HSE predicts that nickel on the copper site (4-fold site) in SrCu7O12 (Im-3) (substituted fraction x = 1/14) has a DOS within ~0.4 eV of E_F of 0.213 states/eV per atom, a spin polarization P close to the Fermi level of 3.54 %, a total spin moment per cell of 0.438 μ_B and a highest spin magnetic moment among all atomic sites of 1.033 μ_B.
vdW-DF-cx gives TiHg (P4/mmm) (remark: doubtful) a magnetic moment per atom of 0.37 μ_B/atom.
GW (G₀W₀@PBEsol) gives 1T-CaI2 a theoretical band gap of 5.92 eV. In experiments on CaI2 (P-3m1), the band gap is 6.0 eV.
HSE predicts that the (110) surface of TiNi2Ga (P4/mmm) (8.5 Å film) has a work function of 4.29 eV.
HSE gives a neutral missing sulfur atom (next to 1 Pt and 2 Sn) in a sheet of Sn2PtS6 (27-atom simulation cell) (remark: doubtful) an ionization potential of 6.29 eV.
GGA-PBEsol gives Sr4PoS3 (Pm-3m) a cell volume per atom of 29.9 A^3/atom.
r2SCAN+SOC gives TiNb2CN2(110) surface (I4/mmm) (6.5 Å thin film) a work function of 2.95 eV.
HISS predicts that In3Ga2As4Sb (Cm) has a theoretical direct band gap of 0.810 eV.
r2SCAN+rVV10 predicts that Nb2Ni2GeSi(010) surface (Pmc21) (7.1 Å thin film) has a DOS within ~0.2 eV of E_F of 0.901 states/eV per atom.
SevenNet-l3i5 (machine-learned potential) predicts that MnCo5 (Amm2) has an enthalpy of formation of 0.03 eV/atom.
GGA-PBEsol predicts that Sr2HfZrO6 (Fm-3m) has a density of 6.446 g/cm^3, a mean distance to the closest neighbouring atom of 2.222 Å, a lattice constant a of 8.230 Å and an avg. distance from Sr to its 12 NNs of 2.910 Å.
HSE predicts that MnRuIrGe (F-43m) has a DOS within ~0.2 eV of E_F of 0.341 states/eV per atom, a spin polarization P close to the Fermi level of 72.75 % and a highest spin magnetic moment among all atomic sites of 4.043 μ_B.
HSE gives a neutral missing sulfur atom in Tl6SBr4 (P4/mnc) (44-atom cell, μ_i = μ_i(pure element)) (remark: doubtful: it includes the strain energy of another functional's geometry) a defect formation enthalpy ΔH_f of 2.38 eV.
GGA-PBEsol predicts that Sc4Ru3Co(100) surface (I4/mmm) (8.9 Å thin film) has a DOS within ~0.2 eV of E_F of 1.033 states/eV per atom.
GGA-PBEsol gives Ta2Ru(001) surface (I4/mmm) (9.7 Å thin film) a surface energy per unit area of 3.78 J/m^2.
HSE gives Hf2Mo2C3(001) surface (C2/m) (15.6 Å thin film) a theoretical band gap of 0.00 eV.